formula	system	functional	remark	0 K thermochemical limit for the reaction [eV]
the gas-phase dissociative electron attachment e⁻ + GaH(AsH3) → Ga(AsH3)⁻ + H	-	r2SCAN-D4//ωB97X-D3(BJ)	not checked against measurements	2.10
gas-phase ion-pair formation e⁻ + tBuCOOH → (CH3)3CCO2⁺ (as loosely held pieces) + H⁻ + e⁻	parent molecule: pivalic acid	PBE0-D3(BJ)//ωB97X-D3(BJ)	not checked against measurements	9.59
electron-impact cracking of Rh(C2H4)(CO) gas to Rh(CO)⁺ + C2H4 + 2e⁻	-	ωB97M-V//ωB97X-D3(BJ)	not checked against measurements	8.90
gas-phase electron-impact dissociative ionization MoF5(NH2) + e⁻ → NH2⁺ + MoF5 + 2e⁻	-	r2SCAN-D4//ωB97X-D3(BJ)	not checked against measurements	13.50
gas-phase electron-impact dissociative ionization e + ZrH2F → ZrH2⁺ + F + 2e	-	CCSD(T)//ωB97X-D3(BJ)	not checked against measurements	13.97
gas-phase DEA reaction ClCN + e⁻ → CN⁻ + Cl	parent molecule: cyanogen chloride	PBE0-D3(BJ)//ωB97X-D3(BJ)	not checked against measurements	0.70
the gas-phase dissociative electron attachment e⁻ + HO2 → O2 + H⁻	parent molecule: hydroperoxyl radical	CCSD(T)//ωB97X-D3(BJ)	not checked against measurements	1.33
gas-phase dissociative ionization e⁻ + MoCp(allyl)(CO) → MoCp(CO) + allyl⁺ + 2 e⁻	-	r2SCAN-D4//ωB97X-D3(BJ)	not checked against measurements; a ground state's spin is unsure	11.55